First-principles data

* Ge(001)-2x1:Cl, neutral Si atom on Ge's site, 1.28 nm² cell: RPBE//r2SCAN+rVV10 (remark: r2SCAN+rVV10 missed its lab check) ΔE_seg (L9 → L1, surface layer), <0 favourable -0.31 eV, segregation energy from the ninth to the second atomic layer, negative if favourable 0.02 eV, third-layer segregation energy between the dimer rows, referenced to the ninth layer, negative if favourable 0.03 eV, E(layer 3, under a dimer row) − E(layer 9) -0.03 eV, E_seg(9→4), inter-row site, negative = favourable 0.04 eV, segregation energy from layer 9 to layer 4 (beneath a dimer row), negative if favorable -0.04 eV